{"formula": "AuAg3", "sg": "R-3m", "xc": "PET-OMat-S (machine-learned potential)", "V/N [Å³/atom]": 17.8}
{"formula": "rock-salt LiCl", "sg": "Fm-3m", "case": "(001) surface, 12.8 Å film", "xc": "LAK", "electron affinity χ [eV]": 0.74}
{"formula": "Mo6IrPt", "sg": "Pm-3", "case": "Ag substituting for Pt, 1 in 4", "xc": "r2SCAN meta-GGA", "ΔE_sub [eV]": 2.10}
{"formula": "ZrN", "case": "thin film exposing the (10-10) face, about 8 Å thick, with tantalum in place of the outermost zirconium", "xc": "DFT-LDA", "theoretical energy gap [eV]": 0.00}
{"formula": "B1 HfN", "case": "(001) facet, 8.9 Å thick", "xc": "DFT-LDA", "average DOS within approximately ±0.2 eV of the Fermi level [states/eV per atom]": 0.447}
{"formula": "BaMn2P2", "sg": "I4/mmm", "case": "(101) facet, 10.8 Å thick", "xc": "DFT (PBEsol)", "total magnetic moment per atom [μ_B/atom]": 0.74}
{"formula": "TaVN2", "sg": "P-6", "xc": "RPBE", "V/N [Å³/atom]": 10.8}
{"formula": "ordered Cd0.25Zn0.75O", "sg": "Amm2", "xc": "DFT (PBEsol)", "lattice parameter along the a axis [Å]": 3.305, "lattice constant b [Å]": 7.863, "c lattice constant [Å]": 8.285, "ρ [g/cm3]": 5.746, "⟨d_NN⟩ [Å]": 1.983, "mean nearest-neighbour (NN) distance of zinc for a coordination number of 4 [Å]": 1.989}
{"formula": "KLaTi2O6", "sg": "Amm2", "case": "neutral Ti vacancy, 30-atom cell, from the pure elements", "xc": "SevenNet-0+D3(BJ) (machine-learned potential)", "E_form [eV]": 14.28}
{"formula": "ordered BiSbSe0.5S1.5Te", "sg": "Pm", "xc": "PBE+D3(BJ)", "formation energy [eV per atom]": -0.26}
{"formula": "HfBiZn", "sg": "P4/mmm", "case": "(110) surface, 4.6 Å film", "xc": "DFT (PBE)", "remark": "doubtful: it includes the strain energy of another functional's geometry", "surface formation energy [J m⁻²]": 0.78}
{"formula": "PdPt3Se4S4", "sg": "P-1", "xc": "TPSS", "theoretical energy gap [eV]": 0.72}
{"formula": "scheelite-type ThGeO4", "case": "(001) facet, 5.7 Å thick", "xc": "DFT (PBEsol)", "surface formation energy [J m⁻²]": 1.01}
{"formula": "ordered Hf0.5Ti0.5S2", "sg": "Pc", "case": "neutral Hf_Ti, 24-site supercell", "xc": "DFT (PBE)", "mean outward displacement of first-shell atoms from the defect site [Å]": 0.060, "max. displacement of host atoms [Å]": 0.091}
{"formula": "ordered Sn0.5Ge0.5SSe", "sg": "Pm", "xc": "PBE+D3(BJ)", "theoretical maximum bandgap in the neighbourhood of the Fermi energy [eV]": 0.282, "theoretical occupied-unoccupied gap [eV]": 0.282}
{"formula": "CuPt-ordered Ga0.5Al0.5As", "sg": "R3m", "case": "(11-20) facet, 6.0 Å thick", "xc": "DFT (PBE)", "remark": "doubtful: it includes the strain energy of another functional's geometry", "surface formation energy [J m⁻²]": 0.67}